Calculated properties

BaTa2O6 (barium metatantalate) in P-31m; r2SCAN + SOC; VB spin splitting: 0.00 meV; spin-splitting parameter α of the valence band: 0.00 eV Å; spin-orbit-induced spin splitting in the conduction band: 0.00 meV; spin-splitting strength α in the conduction band: 0.00 eV Å
Ba3YRhO6 in R-3c; r2SCAN + SOC; VB spin splitting: 0.00 meV; spin-splitting parameter α of the valence band: 0.00 eV Å; spin-orbit-induced spin splitting in the conduction band: 0.00 meV; spin-splitting strength α in the conduction band: 0.00 eV Å
Sn2GeBr6 in P-3m1; r2SCAN + SOC; VB spin splitting: 0.00 meV; spin-splitting parameter α of the valence band: 0.00 eV Å; spin-orbit-induced spin splitting in the conduction band: 0.00 meV; spin-splitting strength α in the conduction band: 0.00 eV Å
BiAlO3 in Pcca; r2SCAN + SOC; VB spin splitting: 0.00 meV; spin-splitting parameter α of the valence band: 0.00 eV Å; spin-orbit-induced spin splitting in the conduction band: 0.00 meV; spin-splitting strength α in the conduction band: 0.00 eV Å
InSBr (indium sulfide bromide) in P2_1/c; r2SCAN + SOC; VB spin splitting: 0.00 meV; spin-splitting parameter α of the valence band: 0.00 eV Å; spin-orbit-induced spin splitting in the conduction band: 0.00 meV; spin-splitting strength α in the conduction band: 0.00 eV Å
La2MgSnO6 in P2_1/c; r2SCAN + SOC; VB spin splitting: 0.00 meV; spin-splitting parameter α of the valence band: 0.00 eV Å; spin-orbit-induced spin splitting in the conduction band: 0.00 meV; spin-splitting strength α in the conduction band: 0.00 eV Å
Fr2IF in P4/nmm; r2SCAN + SOC; VB spin splitting: 0.00 meV; spin-splitting parameter α of the valence band: 0.00 eV Å; spin-orbit-induced spin splitting in the conduction band: 0.00 meV; spin-splitting strength α in the conduction band: 0.00 eV Å
RbNaLiAs in R3m; r2SCAN + SOC; VB spin splitting: 0.00 meV; spin-orbit-induced spin splitting in the conduction band: 0.00 meV